CaAg (Cmcm) was studied in DFT (r2SCAN) (remark: not checked against measurements), where its areal ballistic conductance for transport normal to the (111) plane equals 0.576 ×10¹⁵ S/m² and its orientation-averaged ballistic conductance per unit area equals 0.550 ×10¹⁵ S/m².

LuCoGe₂ (Cmcm) (relaxed using the r2SCAN functional, a the shortest axis and b the longest) was studied in r²SCAN with spin–orbit coupling, where its areal ballistic conductance for transport normal to the (001) plane equals 0.718 ×10¹⁵ S/m², its areal ballistic conductance for transport normal to the (100) plane equals 0.607 ×10¹⁵ S/m², its areal ballistic conductance for transport normal to the (010) plane equals 0.297 ×10¹⁵ S/m², its areal ballistic conductance for transport normal to the (110) plane equals 0.597 ×10¹⁵ S/m², its areal ballistic conductance for transport normal to the (101) plane equals 0.678 ×10¹⁵ S/m² and its areal ballistic conductance for transport normal to the (011) plane equals 0.702 ×10¹⁵ S/m².

Zr₂Al₄C₅ (R3̄m) (r2SCAN lattice parameters and atomic positions) was studied in LAK, where its areal ballistic conductance for transport normal to the (0001) plane equals 0.0939 ×10¹⁵ S/m², its areal ballistic conductance for transport normal to the (101̄0) plane equals 0.200 ×10¹⁵ S/m², its areal ballistic conductance for transport normal to the (112̄0) plane equals 0.202 ×10¹⁵ S/m² and its areal ballistic conductance for transport normal to the (101̄1) plane equals 0.200 ×10¹⁵ S/m².

Within DFT (r2SCAN), BaAu (Pnma) (structure optimized with r2SCAN, axes chosen so that a > c > b) is found to have an areal ballistic conductance for transport normal to the (001) plane of 0.266 ×10¹⁵ S/m², an areal ballistic conductance for transport normal to the (100) plane of 0.262 ×10¹⁵ S/m², an areal ballistic conductance for transport normal to the (010) plane of 0.339 ×10¹⁵ S/m², an areal ballistic conductance for transport normal to the (110) plane of 0.321 ×10¹⁵ S/m², an areal ballistic conductance for transport normal to the (101) plane of 0.270 ×10¹⁵ S/m² and an areal ballistic conductance for transport normal to the (011) plane of 0.311 ×10¹⁵ S/m².